DFT results

| Crystal | Symmetry | System | Functional | Remark | Result |
|---|---|---|---|---|---|
| H-passivated Si(100)-2×1 with each dimer atom bonded to one H | - | reaction RuO4 → RuO3* + O* (with further changes of bonds, opening one of the surface's Si-Si bonds, with one of its O inserted into a bond of the surface), in-plane cell area 1.18 nm² | optB88-vdW//r²SCAN+rVV10 | not checked against measurements; other bonds change too; the path was followed in a higher electronic state | reaction energy (from the separated reactants to the adsorbed products) -3.90 eV |
| reaction 8/3 MoSi2(s) + Mo(C6H6)2(g) → 11/3 MoC(s) + 16/3 SiC(s) + 3 CH4(g) | - | - | RPBE//rev-vdW-DF2 | this method missed its lab check, putting depositions too far uphill | electronic reaction energy -3.24 eV; reaction free energy with each gas at 1 bar (200 °C) -4.54 eV; reaction free energy with each gas at 1 bar (300 °C) -4.73 eV; reaction free energy with each gas at 1 bar (400 °C) -4.93 eV |
| oxygen-deficient Ga-doped rutile TiO$_{2}$ (2 Ti-site Ga and 1 O vacancy in 8 f.u.) | - | lowest-energy config. found, (110) film strained to match IrO$_{2}$, s.g. P1, ideal rutile axes a ≤ b | PBEsol on r²SCAN+rVV10 geometries | this method missed its lab check; for one orientation of the dopants | optical permittivity along a 6.08; optical permittivity along b 6.31; optical permittivity along c 6.98 |
| Gd-doped m-ZrO$_{2}$ (P21/c), 6.25 cat% Gd, with 1.56% compensating O vacancies | - | coherent with the (001) plane of the polar phase at +2% biaxial strain, in its own most stable orientation, one SQS supercell (Zr$_{30}$Gd$_{2}$O$_{63}$) | r2SCAN meta-GGA | not checked against measurements | mean static permittivity (at fixed strain) 19.9; static permittivity normal to the film (at fixed strain, with its long axis in the film's plane and its twofold axis in the film's plane) 22.2; mean optical permittivity 4.76; lowest principal static permittivity (at fixed strain) 17.1; middle principal static permittivity (at fixed strain) 20.3; highest principal static permittivity (at fixed strain) 22.2 |
| gas-phase dissociation HfF3(NMe2)⁻ → HfF2(NMe2)⁻ + F | - | - | ωB97M-V//ωB97X-D3(BJ) | not checked against measurements | dissociation energy at 0 K 6.23 eV |
| the reaction Me-amd* + H2O* → HMe-amd* + OH* on Ru(10-15) | - | HMe-amd: N,N'-dimethylacetamidine, Me-amd: N,N'-dimethylacetamidinate | harmonic transition-state theory on optB88-vdW//rev-vdW-DF2 | the same calculation in rev-vdW-DF2 missed its lab check on barriers; no saddle, as the path falls straight to the products | log10 of the forward rate constant in s⁻¹ (200 °C, per site at unit coverages) 8.3; log10 of the forward rate constant in s⁻¹ (300 °C, per site at unit coverages) 8.8; log10 of the forward rate constant in s⁻¹ (400 °C, per site at unit coverages) 9.1; log10 of the backward rate constant in s⁻¹ (300 °C, per site at unit coverages) 7.9 |
| zinc-blende SiGe | F-43m | interstitial Fe, an ordered alloy, charge +1, spin 3/2, about C3v symmetry, nucleus: Ge with 4 Si at 2.40 to 2.44 Å and 1 Fe at 2.84 Å, 2.84 Å from the atom with the most spin, mean of 3 alike | HSE06 hybrid DFT | the isotropic part lacks core polarization | principal ⁷³Ge hyperfine value (smallest in size) -2.30 MHz; principal ⁷³Ge hyperfine value (middle in size) -2.95 MHz; principal ⁷³Ge hyperfine value (largest in size) -3.01 MHz |
| gas-phase dissociative ionization e⁻ + MoO2(NMe2) → MoO2⁺ + NMe2 + 2 e⁻ | - | - | PBE0-D3(BJ)//ωB97X-D3(BJ) | not checked against measurements | thermochemical threshold energy at 0 K 12.48 eV |
| Nb-doped 2H-MoTe$_{2}$ monolayer (free-standing) with Nb replacing Mo and a neighbouring adsorbed H atom | - | - | HSE06 hybrid DFT | - | most stable charge with Fermi level in mid gap 0.00 e; only stable charge 0.00 e |
| the aqueous cleavage of the Si-O bond of Si(CH3)3-OSi(CH3)2(OSi(CH3)3) by OH⁻ | - | 3 further explicit waters, etchant at 1 mol/L, associative path | PBE0-D3(BJ)/SMD//B3LYP-D4 | this method missed its lab check | Gibbs energy barrier at 25 °C (largest rise from the reactants or any minimum reached first) 96.3 kJ/mol; log10 of the Eyring rate per bond in s⁻¹ (25 °C, 1 mol/L of etchant) -4.1 |
| RuAl(110) with a terrace F coverage of 1.0 nm⁻² | - | etch step *AlF2 + *F → AlF3(g) (the Al is an adatom, and takes F from the terrace), 1.00 nm² slab cell | RPBE//r²SCAN+rVV10 | not checked against measurements; its electronic state is in doubt; r2SCAN+rVV10's magnetism here may be an artefact | reaction energy (to the separated products) 0.33 eV; reaction energy (to the adsorbed products, before desorption) -0.57 eV; desorption energy of the gaseous product 0.89 eV; reaction energy (to the adsorbed product in its lowest form found) -0.57 eV; desorption energy of the gaseous product (from its lowest adsorbed form found) 0.90 eV |
| polar orthorhombic (Pca21) Hf$_{0.5}$Zr$_{0.5}$O$_{2}$ with Ti on 3.12% of the cation sites | - | fully relaxed, single Zr$_{16}$Hf$_{15}$TiO$_{64}$ SQS | HSE06 on r²SCAN+rVV10 geometries | not checked against measurements | computed band gap (counting any defect levels) 4.7 eV |